Calculations on PtCu4Au5 [P4/mmm] with DFT-r2SCAN yield a Fermi-level density of states g(EF) in the presence of SOC of 0.34 per eV per atom.
Calculations on Zr₄Ir₃Pt [Pm, monoclinic] with DFT-r2SCAN yield a Fermi-level density of states g(EF) in the presence of SOC of 0.75 per eV per atom and a cohesive energy with SOC of 6.84 eV/atom.